DFT results

PBEsol run on scandium orthoaluminate in No. 8 finished: average electron effective mass = 0.71 mₑ
PBEsol run on LiGaSeS in No. 13, (2,2) superlattice finished: average electron effective mass = 0.37 mₑ
GFN1-xTB (tight binding) run on WMoSe2S2 in P-6m2, 2 + 2 superlattice finished: average electron effective mass = 0.59 mₑ
PBEsol run on NaCl-type caesium bromide finished: average electron effective mass = 0.37 mₑ
RPBE run on Bi2ScAlO6 in No. 146, (2,2) superlattice finished: average electron effective mass = 0.58 mₑ
PBE run on rock-salt caesium chloride in No. 225 finished: average electron effective mass = 0.43 mₑ
LDA run on SrBaHfSnO6 in No. 99, (1,1) superlattice finished: average electron effective mass = 0.33 mₑ
PBE run on Mg2TeSe in P4/mmm, 1 + 1 superlattice finished: average electron effective mass = 0.24 mₑ
PBEsol run on schiavinatoite (BNbO4) (remark: doubtful) finished: average electron effective mass = 3.58 mₑ
r2SCAN run on rubidium tin tribromide in No. 221 finished: average electron effective mass = 0.14 mₑ
PBEsol run on ordered Si0.5Ge0.5O2 in No. 216, (1,1) superlattice finished: average electron effective mass = 0.48 mₑ
PW91 run on 2H-aluminum monophosphide finished: average electron effective mass = 0.32 mₑ
PBE run on LaLu2AlO6 in No. 146 finished: average electron effective mass = 0.51 mₑ
r2SCAN run on Mg6SSe5 in No. 8 finished: average electron effective mass = 0.23 mₑ
PBEsol run on Mg3Zn3S4Se2 in No. 146, (2,2) superlattice finished: average electron effective mass = 0.18 mₑ
PBE run on ZrSnS3Te in No. 1, (3,3) superlattice (remark: doubtful) finished: average electron effective mass = 1.39 mₑ